{"compound": "amorphous In-Ga-O with In:Ga = 1:1", "system": "In atom (with a share of the trapped electrons; neighbours O at 2.12, 2.34, 2.34, 2.40 and 2.43 Å; nearest metal In at 2.93 Å; 4.24 Å from the defect) at interstitial H (charge -1; as a hydroxyl; nearest metals Ga at 2.5 Å, In at 2.6 Å, Ga at 2.8 Å, In at 3.2 Å and In at 3.3 Å)", "method": "r2SCAN", "remark": "a learned potential made the glass; metals trap two of the electrons, and in HSE06 such forms are almost never as stable as charge +1", "change in atomic-sphere s occupancy Δn_s (same atom, with the defect minus without)": 0.14}